DFT results

DFT-r2SCAN predicts that CaPdPb [Pnma, no. 62] has a CIELAB lightness of 75, a CIELAB a* of 0.00, a CIELAB b* of -3 and a C* of 3.